formula & space group & case & method & remark & result \\
\hline
gas-phase ligand exchange Al(CH3CH(CH3)O)(CH3)2 + GeH4 → AlH(CH3CH(CH3)O)(CH3) + GeH3CH3 & - & - & ωB97M-V//ωB97X-D3(BJ) & - & Eckart tunneling factor at the highest transition state (100 °C) 1.1; Eckart tunneling factor at the highest transition state (200 °C) 1.1; Eckart tunneling factor at the highest transition state (300 °C) 1; Eckart tunneling factor at the highest transition state (400 °C) 1 \\
wet-etch step in which aqueous F⁻ breaks the Si-O bond of the SiO$_{2}$ cluster model Si(OSiH$_{3}$)$_{3}$-OH & - & 3 extra explicit H2O, [etchant] = 1 M, associative pathway & ωB97M-V/SMD//B3LYP-D4 & this method missed its lab check & Gibbs energy of the intermediate relative to the separated reactants (adduct, 25 °C) 23.6 kJ/mol; Gibbs energy of the product complex relative to the separated reactants (25 °C) 84.0 kJ/mol \\
ZrO2 & Pca21 & polar orthorhombic structure, axes b < c < a, in shear on (001) along [100], other stresses relaxed & r²SCAN & - & true shear stress (at 1.4% shear strain) 1.18 GPa; true shear stress (at 3.5% shear strain) 2.84 GPa; true shear stress (at 5.2% shear strain) 4.00 GPa; true shear stress (at 6.1% shear strain) 4.41 GPa; true shear stress (at 6.5% shear strain) 4.50 GPa; true shear stress (at 7% shear strain) 4.39 GPa \\
AlH(CH$_{3}$)_ad → AlH_ad + CH$_{3}$_ad step on the RuAl(110) slab & - & - & non-spin-polarized r2SCAN+rVV10//rev-vdW-DF2 & the same calculation in rev-vdW-DF2 missed its lab check; these minima needn't be the lowest & forward barrier from the local minimum just before the transition state 1.558 eV; reverse barrier from the local minimum just after the transition state 0.959 eV \\
amorphous In-Zn oxide (In:Zn = 5:1) & - & In atom (bonded to 6 O; 2.61 Å from the defect) at interstitial H (charge -1; as a hydroxyl; nearest metals In at 2.5 Å, In at 2.6 Å, In at 2.6 Å, In at 2.8 Å and In at 2.9 Å) & HSE06 on r2SCAN geometries & such values missed their lab check, which had only other elements; a learned potential made the glass; it may ionize in a larger cell; metals trap two of the electrons, and in HSE06 such forms are almost never as stable as charge +1 & quadrupole coupling C_Q of ¹¹⁵In -125 MHz \\
Si$_{2}$H$_{6}$* dissociation to SiH$_{3}$SiH$_{2}$* + H* on the (110) face of Si-terminated Mo$_{3}$Si carrying 3.7 PF$_{3}$ per nm² & - & periodic surface cell of 1.35 square nanometres & RPBE//rev-vdW-DF2 & the layer rearranges into a higher form than its reference, and a lower one may exist & reverse activation barrier from the separately adsorbed products 0.38 eV; energy of the transition state relative to the gas-phase reactant 0.41 eV; energy of the transition state less that on the clean surface, both relative to the gas 1.02 eV \\
La-P co-doped Pbcn HfO$_{2}$ (3.12 cat.% La, 3.12 cat.% P) & - & zero stress, one Hf$_{30}$LaPO$_{64}$ special quasirandom structure (SQS) & r²SCAN & not checked against measurements & shortest edge of the pseudocubic cell 4.938 Å; middle edge of the pseudocubic cell 5.228 Å; longest edge of the pseudocubic cell 5.749 Å \\
indium gallium oxide (amorphous, 1 In per 1 Ga) & - & O atom (bonded to 2 In and 1 Ga at 1.90 to 2.12 Å), quenched sample no. 6, free of defects & r²SCAN & such values missed their lab check; a learned potential made the glass & quadrupole coupling C_Q of ¹⁷O 4.82 MHz; field-gradient asymmetry η 0.49 \\
bare Ge(111), with adatoms and rest atoms (2×2) & - & etch step Cl2(g) → 2 Cl (each on 1 Ge) (Cl2 breaking its Cl-Cl bond), lateral cell size: 1.66 nm² & RPBE//r2SCAN+rVV10 & not checked against measurements & reaction energy (from the separated reactants to the product) -3.31 eV \\
alpha-Al$_{2}$O$_{3}$ & R$\bar{3}$c, no. 167 & C$_{Al}$-Zn$_{Al}$ complex, charge +1, C1 symmetry, local vibrational mode: the highest of 3, mainly a stretch of O-C & r²SCAN & - & share of the mode's kinetic energy (on the defect's C) 0.74; share of the mode's kinetic energy (on an O 1.28 Å from the defect's C) 0.19; share of the mode's kinetic energy (on an O 1.30 Å from the defect's C, the higher in share of 2 such) 0.03; share of the mode's kinetic energy (on an O 1.30 Å from the defect's C, the lower in share of 2 such) 0.02; angle of the motion from the c axis (for the defect's C) 88 degrees \\
silanol-terminated SiO$_{2}$ (α-cristobalite, (101) face) with 4.9 single ≡Si–OH sites per nm² & - & surface O atom (bonded to Si, and to Sn of the adsorbate; 0.3 Å below the adsorbate-free surface's top heavy atom) beside the adsorbed product of the step O-SnCl* + Sb(SiMe3)3 → O-Sn(Sb(SiMe3)2)* + SiMe3Cl (earlier: SnCl2 binds at O-H and loses Cl as HCl), at a coverage of 0.61/nm² & r2SCAN+rVV10 & the product may have lower forms & bond length O-Si 1.59 Å; bond length O-Sn (to the adsorbate) 2.04 Å \\
monoclinic HfO$_{2}$ & - & Sr$_{Hf}$-Ti$_{Hf}$ complex, charge -1, spin 1/2, about C1 symmetry, nucleus: O with 3 Hf at 2.05 to 2.12 Å, 2.68 Å from the atom with the most spin & r2SCAN on HSE06 geometries & this charge is never the stable one; in a test radical the isotropic part was over 25% off the all-electron value & isotropic ¹⁷O hyperfine coupling a -7.01 MHz; axial ¹⁷O hyperfine coupling b (A∥ = a + 2b) -5.09 MHz \\